DFT results

With r²SCAN+D4, we obtain for ordered Ga0.5Al0.5SiSe (P-3m1) a bulk modulus of 37 GPa.